| Crystal | Symmetry | Method | Heat of formation [eV atom⁻¹] | experiment |
|---|---|---|---|---|
| tungsten iron phosphide (WFe$_{3}$P$_{2}$) | P2$_{1}$/m, monoclinic | DFT-r2SCAN | -0.27 | - |
| indium aluminum titanium oxide (InAl$_{2}$TiO$_{6}$) | R$\bar{3}$, rhombohedral | r2SCAN+U | -2.96 | - |
| sodium mercury oxide (NaHg$_{2}$O$_{2}$) | P$\bar{1}$, triclinic | DFT-r2SCAN | -0.69 | - |
| titanium nickel arsenide (Ti$_{2}$Ni$_{3}$As$_{4}$) | P3m1, trigonal | r2SCAN+rVV10 | -0.56 | - |
| cobalt iridium sulfide (CoIr$_{2}$S$_{5}$) | P6$_{3}$/mmc, hexagonal | r2SCAN+rVV10 | -0.41 | - |
| Ca$_{2}$RuIn intermetallic | R$\bar{3}$m, rhombohedral | DFT-r2SCAN | -0.27 | - |
| NiWSiO$_{6}$ | P312, trigonal | r2SCAN+U | -2.18 | - |
| tin molybdenum selenide (SnMoSe$_{5}$) | P1, triclinic | r2SCAN+rVV10 | -0.45 | - |
| lanthanum nickel chromium oxide (LaNi$_{6}$Cr$_{7}$O$_{18}$) | R$\bar{3}$, rhombohedral | DFT-HSE06 | -2.07 | - |
| yttrium copper oxide (YCu$_{2}$O$_{4}$) | C2/c, monoclinic | DFT-r2SCAN | -1.91 | - |
| copper tin oxide (Cu$_{2}$Sn$_{2}$O$_{5}$) | P1, triclinic | r2SCAN+rVV10 | -1.42 | - |
| W$_{3}$SiN$_{6}$ | P6$_{3}$/mcm, hexagonal | DFT-r2SCAN | -0.45 | - |
| AlHf2O3 | Pmmn | DFT-r2SCAN | -2.75 | - |
| Ga5TiO4 | P21/c | DFT-r2SCAN | -1.64 | - |
| CuMgNiCoSe$_{4}$ | P2$_{1}$/m, monoclinic | r2SCAN+rVV10 | -0.43 | - |
| MgGa$_{2}$SiO$_{6}$ | Cmcm, orthorhombic | DFT-r2SCAN | -2.55 | - |
| monoclinic tantalum ditelluride | C2/m, monoclinic | r2SCAN+rVV10 | -0.43 | - |
| lead manganese zirconium oxide (PbMnZrO$_{5}$) | R$\bar{3}$, rhombohedral | r2SCAN+U+rVV10 | -2.43 | - |
| Fe2W2O9 | Cmc21 | DFT-HSE06 | -1.94 | - |
| β-sodium aluminate | - | r2SCAN+rVV10 | -2.84 | formation enthalpy = -1133 kJ/mol (298 K) |
| cobalt indium silicide (Co$_{2}$In$_{2}$Si$_{3}$) | R$\bar{3}$m, rhombohedral | DFT-r2SCAN | -0.14 | - |
| ytterbium cobalt bismuth nitride (Yb$_{8}$CoBi$_{3}$N$_{3}$) | P4/mmm, tetragonal | r2SCAN+rVV10 | -1.16 | - |
| nickel gallium antimonide (NiGa$_{2}$Sb$_{3}$) | Imm2, orthorhombic | r2SCAN+rVV10 | 0.00 | - |
| molybdenum dinitride | P$\bar{6}$m2, hexagonal | DFT-r2SCAN | -0.38 | - |
| rubidium cobalt oxide (RbCoO$_{2}$) | P$\bar{1}$, triclinic | r2SCAN+U | -1.36 | - |
| vanadium chromium cobalt arsenide (VCr$_{2}$CoAs$_{3}$) | P2$_{1}$/m, monoclinic | r2SCAN+rVV10 | -0.39 | - |
| copper hafnium oxide (Cu$_{2}$HfO$_{3}$) | P2$_{1}$/c, monoclinic | DFT-r2SCAN | -2.10 | - |
| RhZn3As3 | P63/mmc | r2SCAN+rVV10 | -0.05 | - |
| Zn$_{3}$O$_{2}$Se | P3, trigonal | r2SCAN+rVV10 | -1.33 | - |
| sodium scandium telluride (NaScTe$_{2}$) | P$\bar{3}$m1, trigonal | r2SCAN+rVV10 | -1.41 | - |
| ScTiSbO$_{6}$ | P2$_{1}$2$_{1}$2, orthorhombic | r2SCAN+rVV10 | -2.88 | - |
| barium magnesium telluride (BaMgTe$_{2}$) | I4/mcm, tetragonal | r2SCAN+rVV10 | -1.53 | - |